First-principles data

At the HSE level, the Pd-Cu-Au-In compound Pd₆CuAuIn₂ in #2 (superlattice with 2/2 periodicity) shows a computed band gap of 0.00 eV. At the GGA-PBEsol level, the Zr-Cu-Au-In compound Zr₃CuAuIn in #51 (superlattice with 2/2 periodicity) shows a computed band gap of 0.00 eV.